WGeSi (I4mm) | DFT (PBE) | a 3.287 Å | lattice constant c 8.085 Å
Zn<sub>2</sub>GaAl<sub>3</sub>O<sub>8</sub> (R-3m), neutral antisite gallium on the zinc sublattice (GaZn), supercell size: 28 atoms | DFT (PBEsol) (remark: doubtful) | net spin magnetization integrated over the cell 0.090 μ_B | maximum local spin moment 0.025 μ_B